Simulation summary

Au2PdIn in P3m1 by DFT (PBEsol) -> density of electronic states g(E) within roughly 0.2 eV on either side of the Fermi level 0.362 states/eV per atom, direction-averaged Drude plasma frequency 6.272 eV, Drude plasma frequency for light polarized in the basal plane 6.178 eV, ħω_p,c 6.457 eV, bulk resistivity × MFP, directional mean 10.96 10⁻¹⁶ Ω m², basal-plane ρλ 10.19 10⁻¹⁶ Ω m²
SnGe in P63/mmc by DFT (PBEsol) -> density of electronic states g(E) within roughly 0.2 eV on either side of the Fermi level 0.518 states/eV per atom
Al2B2N3As in R3m by r2SCAN+D4 -> density of electronic states g(E) within roughly 0.2 eV on either side of the Fermi level 0.095 states/eV per atom
Mg2SbSe2 in P63/mmc by PBE+D3(BJ) (remark: doubtful) -> density of electronic states g(E) within roughly 0.2 eV on either side of the Fermi level 0.654 states/eV per atom
FeNi2 in Fd-3m by AM05 -> density of electronic states g(E) within roughly 0.2 eV on either side of the Fermi level 1.250 states/eV per atom, spin polarization ratio near the Fermi energy -67.43 %, maximum atom-resolved spin moment 2.829 μB, energy relative to the Cmmm phase 189.7 meV per atom
HfAl2 in Fd-3m by DFT (PBE) -> density of electronic states g(E) within roughly 0.2 eV on either side of the Fermi level 0.316 states/eV per atom, G_H 93.35 GPa, modulus of elasticity (Hill average) 222.0 GPa, elastic modulus C11 254.9 GPa, elastic modulus C12 51.12 GPa, elastic modulus C44 88.04 GPa
NiGe in P63/mmc by DFT-LDA -> density of electronic states g(E) within roughly 0.2 eV on either side of the Fermi level 0.450 states/eV per atom, average electron speed at the Fermi level 7.386 10⁵ m/s, energy relative to the Pnma phase 32.51 meV per atom
Hf2TiP2O in I4/mmm by rev-vdW-DF2+U -> density of electronic states g(E) within roughly 0.2 eV on either side of the Fermi level 0.642 states/eV per atom
MnZnO2 in P3m1 by DFT (PBEsol) (remark: not the ground state) -> density of electronic states g(E) within roughly 0.2 eV on either side of the Fermi level 0.106 states/eV per atom, spin polarization ratio near the Fermi energy 78.52 %, maximum atom-resolved spin moment 4.355 μB
Ir2PtNiSi4 in Amm2, (010) plane strained biaxially by -1.2% by DFT (PBEsol) -> density of electronic states g(E) within roughly 0.2 eV on either side of the Fermi level 0.314 states/eV per atom, strain energy 3.560 meV per atom, average in-plane stress (tensile positive) -3.361 GPa
zinc-blende niobium mononitride by DFT (PBE) -> density of electronic states g(E) within roughly 0.2 eV on either side of the Fermi level 0.655 states/eV per atom, average electron speed at the Fermi level 3.830 10⁵ m/s
TaNb2C3 in Immm, strained +4.5% in shear between [010] and [100] by DFT (PBEsol) -> density of electronic states g(E) within roughly 0.2 eV on either side of the Fermi level 0.338 states/eV per atom
TaVSe5 in I4mm by RPBE -> density of electronic states g(E) within roughly 0.2 eV on either side of the Fermi level 0.616 states/eV per atom, spin polarization ratio near the Fermi energy 14.31 %, maximum atom-resolved spin moment 0.474 μB
Co2OTe in P3m1, ε = +3.6% along [11-20], all other strain components zero by DFT (PBEsol) -> density of electronic states g(E) within roughly 0.2 eV on either side of the Fermi level 0.746 states/eV per atom, average electron speed at the Fermi level 1.797 10⁵ m/s, spin polarization ratio near the Fermi energy -31.28 %, maximum atom-resolved spin moment 2.090 μB, strain energy 8.771 meV per atom, uniaxial tensile stress (negative in compression) 5.292 GPa
MgAuGa in P-62m, +2% biaxial strain in the (11-20) plane by DFT (PBEsol) -> density of electronic states g(E) within roughly 0.2 eV on either side of the Fermi level 0.298 states/eV per atom, strain energy 5.299 meV per atom, average in-plane stress (tensile positive) 2.634 GPa
PbBi in P4/mmm, (110) plane strained biaxially by -1% by DFT-LDA -> density of electronic states g(E) within roughly 0.2 eV on either side of the Fermi level 0.530 states/eV per atom, average electron speed at the Fermi level 10.84 10⁵ m/s
A15 Ta3Au in Pm-3n, (110) in-plane biaxial strain of +3%, no out-of-plane cell relaxation by WC -> density of electronic states g(E) within roughly 0.2 eV on either side of the Fermi level 1.430 states/eV per atom
TiNbCo4 in F-43m by vdW-DF-cx -> density of electronic states g(E) within roughly 0.2 eV on either side of the Fermi level 1.461 states/eV per atom
hafnium tin carbide MAX phase by DFT (PBEsol) -> density of electronic states g(E) within roughly 0.2 eV on either side of the Fermi level 0.375 states/eV per atom
CsPb4As3 in P4/mmm by DFT (PBEsol) -> density of electronic states g(E) within roughly 0.2 eV on either side of the Fermi level 0.285 states/eV per atom
ZrSi3CGe3 in Pmm2 by PW91 -> density of electronic states g(E) within roughly 0.2 eV on either side of the Fermi level 0.156 states/eV per atom
HfTa2ZrSi4 in Pmm2, +3% biaxial strain in the (001) plane, other dimensions held by DFT (PBEsol) -> density of electronic states g(E) within roughly 0.2 eV on either side of the Fermi level 0.447 states/eV per atom
tungsten disilicide (WSi2) in P6/mmm by DFT (PBE) -> density of electronic states g(E) within roughly 0.2 eV on either side of the Fermi level 0.424 states/eV per atom, energy relative to the P6222 phase 611.1 meV per atom
B2 CoFe by DFT (PBEsol) -> density of electronic states g(E) within roughly 0.2 eV on either side of the Fermi level 0.723 states/eV per atom, average electron speed at the Fermi level 3.862 10⁵ m/s, spin polarization ratio near the Fermi energy -55.94 %, maximum atom-resolved spin moment 2.739 μB, direction-averaged Drude plasma frequency 6.369 eV, bulk resistivity × MFP, directional mean 7.373 10⁻¹⁶ Ω m²; vs experiment: ordered moment 2.8 μB (for Fe, ordered alloy, approximate, neutron diffraction and magnetization)
Ta2TiN3 in P-6m2, at 4 GPa by BLYP (remark: doubtful: the average over energy may be far from the value at the Fermi level itself, and can even change the other way) -> density of electronic states g(E) within roughly 0.2 eV on either side of the Fermi level 0.474 states/eV per atom
MoAl2 in Cmmm by r2SCAN meta-GGA -> density of electronic states g(E) within roughly 0.2 eV on either side of the Fermi level 0.675 states/eV per atom
C15 CaPd2 in Fd-3m by r2SCAN meta-GGA -> density of electronic states g(E) within roughly 0.2 eV on either side of the Fermi level 0.505 states/eV per atom
ZrSi3C2Ge2 in R3m, at 5 GPa by DFT (PBEsol) (remark: doubtful) -> density of electronic states g(E) within roughly 0.2 eV on either side of the Fermi level 0.369 states/eV per atom
fluorite-type CoSi2 in Fm-3m by DFT (PBE) -> density of electronic states g(E) within roughly 0.2 eV on either side of the Fermi level 0.349 states/eV per atom, average electron speed at the Fermi level 7.431 10⁵ m/s
Y2AsTe2S in P-3m1 by r2SCAN meta-GGA -> density of electronic states g(E) within roughly 0.2 eV on either side of the Fermi level 0.800 states/eV per atom
Co3PdPt3 in R3, lattice parameters set to Co3PdNi3 values by DFT (PBE) -> density of electronic states g(E) within roughly 0.2 eV on either side of the Fermi level 1.021 states/eV per atom, spin polarization ratio near the Fermi energy -15.44 %, maximum atom-resolved spin moment 1.573 μB
CuTlO2 in P4/mmm, under a pressure of 12 GPa, starting symmetry P4mm by DFT (PBE) -> density of electronic states g(E) within roughly 0.2 eV on either side of the Fermi level 0.335 states/eV per atom, average electron speed at the Fermi level 5.604 10⁵ m/s, relative enthalpy ΔH vs. the P4/mmm polymorph 1.43 meV per atom